Formula, Space group, Case, Method, Result
VBa3O6, Cmc21, -, r²SCAN, distance between the nearest vanadium and oxygen atoms 1.71 Å; distance between the nearest barium and oxygen atoms 2.52 Å
NaGe2N3, Cmc21, at 600 K, r²SCAN, lattice thermal conductivity along the a axis 11 W/(m K); κ_L along b 14 W/(m K); lattice thermal conductivity along the c axis 14 W/(m K)